tetragonal ordered Sn0.5Ge0.5S2 (space group No. 88) / rVV10 / calculated band gap Eg 0.70 eV
rhombohedral Si2CGe (space group No. 160), N atom occupying a C lattice site (site 2 of 2), 1/8 substitution / PBEsol / energy of substitution -0.19 eV
orthorhombic WPtNi (space group No. 44), (010) surface, 7.5-Å-thick slab / PBEsol / E_vac − EF 5.05 eV
tetragonal KInTe2 (space group No. 140), Ti atom occupying an In lattice site, 1/8 substitution / LDA / calculated widest band gap in the vicinity of the Fermi level 0.871 eV / calculated energy gap between occupied and unoccupied states 0.000 eV
orthorhombic ordered SnS1.5Se0.5 (space group No. 46) / RPBE / calculated widest band gap in the vicinity of the Fermi level 0.942 eV / calculated energy gap between occupied and unoccupied states 0.942 eV
monoclinic Hg2CdTe3 (space group No. 5) / PBE0@PBE (remark: doubtful: the k-points may have missed a band edge, or a crossing of bands) / calculated band gap Eg 1.36 eV
monoclinic FeNi2C (space group No. 9) / PBE / calculated band gap Eg 0.00 eV
rhombohedral ordered LiCl0.6Br0.4 (space group No. 166) / LDA / direction-averaged hole mass mh (harmonic mean) 0.816 m₀ / Voigt–Reuss–Hill shear modulus 24.85 GPa / VRH Young's modulus 61.11 GPa / elastic stiffness constant C11 71.33 GPa / elastic stiffness constant C12 21.63 GPa